Computed values

## fluorinated (-111)-oriented slab of monoclinic ZrO2 with 18.0 × 10¹⁴ fluorine atoms per cm², reaction Zr* + 4 F* + 2 PMe3(g) → Zr vacancy + ZrF4(PMe3)2(g) at a top Zr atom (originally bonded to 6 F; already out on the surface, 6.4 Å from its lattice site), with surface reconstruction, 1.33 nm² surface cell
rev-vdW-DF2//r²SCAN+rVV10 results
remark: not checked against measurements; the surface has many rebuilt forms, and lower ones may exist; the surface is metastable, as it has a lower form
net reaction energy per atom removed: 0.60 eV

## α-AlF3(01-12) with a single AlF3 ad-unit, reaction Al* + 3 F* + 2 Htfac(g) → AlF(tfac)2(g) + 2 HF(g) (tfac = trifluoroacetylacetonate) at the added Al atom (originally bonded to 5 F), cell area 1.92 nm²
rev-vdW-DF2//r²SCAN+rVV10 results
remark: r2SCAN+rVV10 missed its lab check on which materials etch
net reaction energy per atom removed: 2.03 eV